Simulation summary

one-shot HSE06 on r2SCAN+rVV10 orbitals and geometries predicts that an unsupported (001) nanosheet comprising 6 cationic layers of orthorhombic Pca21-HfO2 (polar axis c, 1×2 cell, with 2 × (OH⁻ added on the positive face and H⁺ added on the negative face), doped with 1 Al for Hf and 1 F for O per 52 Å² cell, dopants in the outermost cation layer at the polarization's positive face) (remark: the same calculation in r2SCAN+rVV10 missed its lab check) has a dopant site energy relative to the mid-film position (negative = more stable) of -1.192 eV per Al.